[DFT (LDA)] Al2 C6 Cl10 N2 S4 (P-1): computed minimum vertical band gap = 0.808 eV
[DFT (r2SCAN)] Cd1 I6 K2 Sn1 (R3), (0001)-plane biaxial strain: -1%: computed band gap = 1.5 eV
[DFT (r2SCAN)] Hf3Zr2N4 (C2/m): distance from nitrogen to the closest atom in its first coordination shell = 2.207 angstrom, distance from nitrogen to the furthest atom in its first coordination sphere = 2.385 angstrom
[MS2] Ba2 Ge3 H3 In3 Sr1 (R3): computed band gap = 0.4 eV
[rev-vdW-DF2] ordered Ga0.625Al0.375Se0.625S0.375 (P3m1), +0.75% uniaxial strain parallel to [1-100]: elastic strain energy = 0.332 meV/atom, uniaxial stress σ (positive in tension) = 0.661 GPa
[DFT (LDA)] Rh3 Te4 (C2/m): mean atomic volume = 21 Å³/atom
[DFT (PBEsol)] Cd2 K2 Pb1 Te4 (C2/m): reciprocal of the direction-averaged inverse hole effective mass = 0.532 m0
[DFT (r2SCAN)] AgGa4AlSe8 (P-42m), on the lattice of AgIn4AlSe8: VRH shear modulus G = 19.18 GPa, aggregate Young's modulus Y (VRH) = 44.42 GPa, c11 = 44.18 GPa, c12 = 13.44 GPa, c13 = 12.20 GPa
[vdW-DF-cx] V5Mn4Cu (P4/mmm), at 3 GPa: electronic density of states near the Fermi level (within about 0.2 eV) = 0.556 states/eV per atom
[hybrid DFT (HSE06)] Mg2 Pb1 S4 Zn1 (P3m1): mass density = 3.803 g/cm^3, mean nearest-neighbor separation = 2.465 angstrom, a-axis lattice constant = 4.014 angstrom, unit cell dimension c = 14.06 angstrom, mean distance between the lead site and the 4 closest atoms = 2.832 angstrom
[PET-OMat-S (machine-learned potential)] triiron tetraselenide (C2/m), -1% uniaxial strain parallel to [100]: elastic strain energy = 0.417 meV/atom, uniaxial stress σ (positive in tension) = -0.782 GPa
[DFT (PBEsol)] Cr1 Mn6 Mo2 Si3 (C2/m): electronic density of states near the Fermi level (within about 0.4 eV) = 0.746 states/eV per atom
[DFT (r2SCAN)] FeSi-type ZrSb: formation enthalpy = -0.8 eV/atom
[DFT (r2SCAN)] ordered Ba1.5Sr0.5RhO4 (P-3m1): largest atomic spin magnetic moment = 0.559 μB
[EAM (force field)] Co2 Ni3 Pd3 (P2/m), +1% uniaxial strain parallel to [010]: elastic strain energy = 0.518 meV/atom, uniaxial stress σ (positive in tension) = 1.284 GPa
[r²SCAN0] C7H8Cl2O4 (C2), at 2 GPa: computed band gap = 6.3 eV